Computed values

r2SCAN+rVV10 run on C7H12N2O2 (P-1) finished: formation energy from the elements = -0.32 eV per atom
r2SCAN run on Ti3Ir (Immm) finished: average QTAIM charge of Ti = 0.82 e, average QTAIM charge of Ir = -2.45 e
r2SCAN run on Sr3Al2Si4 (C2/m) finished: interband ε_2 at 3 eV = 21, interband ε_2 at 5 eV = 7.0
r2SCAN shifted to the HSE06 gap run on Tl3BiF6 (C2/m) finished: refractive index at 14° from [001] at a wavelength of 589 nm = 1.86, RI at 589 nm (along b) = 1.88, refractive index at 589 nm in a direction 49° from the a axis = 1.88
r2SCAN shifted to the HSE06 gap run on CsNbN2 (Fd-3m) finished: linear absorption coefficient (direct transitions, 589 nm) = 0.00 per μm, maximum theoretical PV efficiency for a 0.5-micrometer-thick absorber (direct absorption only) = 10.7 %
r2SCAN run on Ba6ThO8 (Fm-3m) finished: electron effective mass = 0.74 m0
r2SCAN run on Rb2BaBi2O7 (I4/mmm) finished: Ba NQCC (absolute value) = 9.43 MHz, highest Ba NQR frequency = 4.71 MHz, electric field gradient V_zz at Bi = -28.7 ×10²¹ V/m², Bi quadrupolar asymmetry parameter η_Q = 0.00, Bi NQCC (absolute value) = 293 MHz, highest Bi NQR frequency = 48.8 MHz
r2SCAN run on EuCu4P3 (P4/mmm) finished: DOS at E_F = 0.30 per eV per atom
r2SCAN run on ScZr5Ni6 (Immm) finished: net magnetization = 0.00 μB/atom
r2SCAN run on TiNb10 (C2/m) finished: d_NN(Nb–Nb) = 2.79 Å, shortest Ti–Nb bond length = 2.85 Å
r2SCAN run on Mo6Mn6P7 (P-6) finished: DOS at E_F = 0.39 per eV per atom
r2SCAN run on Ce2Rh3Bi5 (Cmc21) finished: Ce-5d N(E_F) per eV per Ce atom = 0.27, Ce-4f N(E_F) per eV per Ce atom = 0.46, Rh-4d N(E_F) per eV per Rh atom = 0.41, Bi-6s N(E_F) per eV per Bi atom = 0.053, Bi-6p N(E_F) per eV per Bi atom = 0.27